First-principles data

formula  symmetry  case  theory  remark  result
a rearranged form of amorphous HfO2 with F, after replacing 5.0 O per nm² by 2 F each  -  1.20 nm² cell  rev-vdW-DF2//r2SCAN+rVV10  a rebuilt layer, which a real surface needn't reach; one patch of a glass that a learned potential made  vacuum level offset between the modified and unmodified surfaces (modified minus unmodified), referenced to the bulk-like region of the slab 0.69 eV
CH$_{3}$C(C)C(CH$_{3}$)O* dissociation to CH$_{3}$C(C)C(CH$_{2}$)O* + H* at the (0001) surface of ruthenium  -  -  rev-vdW-DF2  -  C-H separation at the saddle point for the dissociating bond 1.44 Å; modulus of the imaginary harmonic frequency of the transition structure on a rigid slab 812 cm⁻¹; net Bader charge of the adsorbate at the transition state -0.97 e; zero-point energy correction to the forward activation energy -0.17 eV
bare W(110)  -  bis(cyclopentadienyl)dihydridomolybdenum adsorbed on a full inhibitor layer of (dimethylamino)trimethylsilane (bound by SiMe3(NMe2) → SiC5H14N* + ½ H2; 2.0 per nm²), 1.48 nm² cell  r2SCAN+rVV10  not checked against measurements  energy change on adsorption of the intact molecule (negative if bound) -0.62 eV
hydrogenated a-SiCN containing 39 atom % H (Si$_{36}$N$_{22}$C$_{28}$H$_{54}$ supercell)  -  reaction Si-N + H2O → Si-OH + H-N of one molecule with one Si-N bond, at one 1.79 Å bond picked for a low product, with the attacked Si bonded to 4 N, and the leaving N to 3 Si at angles of 112° and 127° to the bond, before the molecule comes  r2SCAN+rVV10  the glass is a bond-switching model  QTAIM charge of the attacked Si center 3.08 e; Bader charge on the leaving N atom -2.32 e
amorphous InGaZnO4  -  In atom (bonded to 5 O; 3.86 Å from the defect) at an O vacancy (charge 0; the missing O was bonded to 1 In, 1 Ga and 1 Zn; nearest metals In at 1.6 Å, Ga at 1.7 Å, Zn at 2.2 Å, Zn at 3.0 Å and Ga at 3.6 Å)  r2SCAN  not checked against measurements; a learned potential made the glass; with the core hole its sign may differ  initial-state In 1s core-level binding energy shift relative to the In average in the defect-free film -0.05 eV; initial-state chemical shift of the In 1s XPS binding energy from the same atom's defect-free value -0.01 eV
Mo(110)-(2×1)-O (θ = 1/2, 3-fold hollow sites)  -  surface Mo atom (bonded to O and 10 Mo, and to F of the adsorbate; 1.1 Å below the adsorbate-free surface's top heavy atom; one of 4 alike) beside the adsorbed product of the step WF6 → WF5* + F*, at a coverage of 0.89/nm²  r2SCAN ΔSCF on r2SCAN+rVV10 geometries  its lab check passed, but had no case like this; the product may have lower forms  Mo 3d5/2 binding energy (referenced to the Fermi level, calibrated to one measured line) 228.10 eV; E$_{B}$(Mo 3d5/2) − E$_{B}$(substrate Mo 3d5/2) 0.21 eV; Mo 3d5/2 XPS shift due to initial-state effects, measured from the substrate's own peak 0.34 eV; final-state component of the Mo 3d5/2 CLS (referenced to the substrate line) -0.13 eV
RhF$_{6}$ + CH$_{3}$CH$_{2}$I + H$_{2}$ thermal ALD of Rh on an Rh(111) substrate, reactants dosed in the order listed  -  doses: 10 Pa for 2 s then 100 Pa for 10 s then 100 Pa for 10 s, with 5 s purges  a mean-field microkinetic model on optB88-vdW//rev-vdW-DF2 (worse than guessing on published processes)  this model missed its lab check; saturation is unsure, as dense layers rebuild the surface; the window has gaps  ALD window lower temperature limit, 50–400 °C scan 50 °C; highest temperature of the ALD window, scanned from 50 to 400 °C 400 °C
initially clean diamond(100)-(2×1) with symmetric dimers after adsorption of 19.8 H atoms per nm²  -  removal of one surface atom as CH2(g), periodic surface cell, 1.01 nm² in area  r2SCAN+rVV10  not checked against measurements; a rebuilt layer, which a real surface needn't reach; an upper bound; r2SCAN+rVV10's magnetism here may be an artefact  minimum removal energy over the sites sampled, any ligands coming from the surface 5.94 eV
gaseous tetramethoxotitanium (Ti(OMe)4)  -  O atom (bonded to C and Ti; one of 4 alike), isolated molecular species  r2SCAN on r2SCAN+rVV10 geometries  -  ground-state Bader charge of O -1.16 e; final-state Bader charge of O, including the core-hole charge -0.68 e
α-cristobalite SiO$_{2}$(101) surface with 4.9 single silanol groups per nm²  -  O atom (in CH3O3S; bonded to S; accepting 2 H bonds from O) of the adsorbed product of the step OH* + MeSO3H → O3SMe* + H2O, at a coverage of 0.61/nm²  r2SCAN+rVV10  the product may have lower forms  oxygen–sulfur bond length 1.45 Å; shortest accepted hydrogen-bond distance r(H···A) with O as donor 1.78 Å; height above the topmost non-hydrogen atom of the adsorbate-free surface 1.0 Å
amorphous Ga-Zn oxide (Ga:Zn = 1:5)  -  Zn atom (neighbours O at 1.90, 1.95 and 2.00 Å; nearest metal Zn at 2.85 Å; 2.21 Å from the defect) at an O vacancy (charge +1; the missing O was bonded to 2 Ga and 1 Zn; nearest metals Ga at 1.6 Å, Ga at 1.9 Å, Zn at 2.2 Å, Zn at 3.0 Å and Zn at 3.4 Å)  HSE06 on r2SCAN geometries  not checked against measurements; a learned potential made the glass; the structure isn't a minimum in HSE06; the isotropic part lacks core polarization; this form is never the stable one in HSE06  zinc-67 isotropic hyperfine constant -2.7 MHz; smallest-magnitude principal component of the zinc-67 hyperfine interaction 1.0 MHz; intermediate-magnitude principal component of the zinc-67 hyperfine interaction -4.3 MHz; principal value of A(⁶⁷Zn) with the largest magnitude -4.8 MHz
scission of surface-bound SiH$_{2}$(CH$_{3}$)$_{2}$ into surface-bound SiH$_{2}$CH$_{3}$ and CH$_{3}$ on Cu(111)  -  -  rev-vdW-DF2  this method missed its lab check; only an estimate, as no saddle converged  reaction barrier measured from the adsorbed reactant 1.01 eV; TS energy vs. gas-phase reactant 0.53 eV
an isolated pair of neutral P and Ga atoms  -  lowest electronic state found, head-on collision, by centre-of-mass energy  scalar-relativistic r2SCAN  not checked against measurements  minimum internuclear distance at a collision energy of 1 eV 1.692 Å; minimum internuclear distance at a collision energy of 3 eV 1.589 Å; minimum internuclear distance at a collision energy of 10 eV 1.408 Å; minimum internuclear distance at a collision energy of 30 eV 1.180 Å; minimum internuclear distance at a collision energy of 100 eV 0.907 Å; minimum internuclear distance at a collision energy of 300 eV 0.694 Å
amorphous organosilicate dielectric (SiCOH) averaging 0.33 methyl groups per silicon atom (simulated as Si$_{30}$C$_{10}$O$_{55}$H$_{30}$)  -  reaction Si-CH3 + NH3 → Si-NH2 + CH4 of one molecule with one Si-CH3 bond, one bond chosen for a low TS, 1.83 Å long, coordination 3 O + 1 C at the attacked Si and 3 H + 1 Si at the leaving C, angles to the bond at that C 110°, 111°, 112°  PBE0-D3(BJ) on r2SCAN+rVV10 geometries  the same calculation in r2SCAN+rVV10 missed its lab check on reaction energies; the glass is a bond-switching model  ΔE$_{r}$ (free gas + empty glass → reacted glass + free gaseous byproduct, < 0 if favorable) -0.72 eV
amorphous-phase Ga$_{2}$O$_{3}$  -  reaction Ga-O + H2O → Ga-OH + H-O of one molecule with one Ga-O bond, at the saddle point of the reaction at a single typical 1.84 Å bond, target Ga 5-fold coordinated by O, leaving O 3-fold by Ga at 99° and 129° to the bond  r2SCAN+rVV10  a learned potential made the glass; other bonds change too; the attacked bond doesn't fully break  QTAIM charge of the attacked Ga center 1.97 e; Bader charge on the leaving O atom -1.28 e; net atomic charge of the molecule's O from Bader analysis -1.30 e; net Bader charge on the transferring H 0.59 e
Ir  Fm-3m  Ti-N pair (Ti on Ir's site and interstitial N), 108-site supercell, 3.22 Å apart, sharing 2 host neighbours, N beside 4 Ir  r2SCAN  -  relaxation volume change ΔV$_{rel}$ on pairing 0.1 Å3; largest shift in position of any host atom 0.24 Å; net Bader charge of titanium 1.58 e; minimum Ti-Ir distance 2.69 Å; off-center displacement of Ti 0.03 Å; net Bader charge of nitrogen -0.86 e
rearranged form of amorphous Si3N4 with F and NH, after replacing 5.2 N per nm² by 3 F each  -  reaction N(surface) + 3 HF(g) → 3 F(surface) + NH3(g), periodic surface cell, 1.16 nm² in area  r2SCAN+rVV10  not checked against measurements; a rebuilt layer, which a real surface needn't reach; its edge-sharing tetrahedra may be unusually reactive; one patch of a glass that a learned potential made  mean ΔE$_{rxn}$ from zero up to this coverage -3.55 eV; average reaction energy from 3.4 per nm² to this coverage -2.80 eV
Gd/Nb co-substituted HfO$_{2}$ (monoclinic, P21/c) with cation fractions of 12.5% and 12.5%, respectively  -  zero stress, one Hf$_{24}$Gd$_{4}$Nb$_{4}$O$_{64}$ special quasirandom structure (SQS)  r2SCAN  not checked against measurements  energy relative to the polar orthorhombic Pca2_1 phase -32.6 meV per formula unit
CaGa2Al2  I4/mmm  r2SCAN structure  PBEsol + Boltzmann transport with a constant mean free path  the same calculation in r2SCAN missed its lab check; the mean Hall coefficient's sign depends on the scattering that is assumed; so anisotropic that a polycrystal's value can lie far from the mean  single-band carrier concentration at 295 K from the absolute value of the mean R$_{H}$ 15.6 ×10²² cm⁻³; Hall mobility μ$_{H}$ at 295 K per nanometer of mean free path 0.235 cm² V⁻¹ s⁻¹
gas-phase ion-pair formation e⁻ + 2-C5F8 → CF3CFCCCF3⁺ + F⁻ + e⁻  -  parent molecule: octafluoro-2-pentyne  r2SCAN-D4//ωB97X-D3(BJ)  not checked against measurements  thermochemical onset at 0 K 10.20 eV
gas-phase reaction Ru(chd)(CO)3 → Ru(CO)3 + chd  -  chd: 1,3-cyclohexadiene  r2SCAN-D4//PBE0-D3(BJ)  not checked against measurements  ΔH$_{rxn}$ at 298 K 269.3 kJ/mol
reaction cyclo[CCHCHCHCH]* → cyclo[CCHCCHCH]* + H* on N-terminated ε-TaN(10-11)  -  -  harmonic transition-state theory on optB88-vdW//rev-vdW-DF2  the same calculation in rev-vdW-DF2 missed its lab check on barriers  log10(k$_{f}$/s⁻¹) at 200 °C -4.3; log10(k$_{f}$/s⁻¹) at 300 °C -1.4; log10(k$_{f}$/s⁻¹) at 400 °C 0.8; log10(k$_{rev}$/s⁻¹) at 300 °C, per site at unit coverages -0.4
Si(001)-(2×1):H surface, apart from the reacting sites  -  reaction Si3H8(g) → Si2H5* + SiH3* (dissociative adsorption) at the two atoms of one dimer (bare Si and bare Si), slab model with a 2.36 nm² lateral cell  r2SCAN+rVV10  -  ZPE correction to the activation barrier, relative to the adsorbed state -0.04 eV; zero-point correction to E$_{TS}$, with the separated reactants as the zero of energy 0.00 eV; ZPE correction to the adsorption energy of the unreacted adsorbed state 0.03 eV; zero-point vibrational energy (ZPVE) correction to the reaction energy of the product relative to the separated reactants 0.05 eV
substitutional C on the P site in freestanding single-layer black phosphorus  -  -  HSE06  such values missed their lab check  (0/1-) acceptor level above the valence band 1.01 eV; (0/1-) acceptor level below the conduction band 0.59 eV; Fermi-level position of the 0/-1 charge-state transition, with the vacuum level as zero -4.45 eV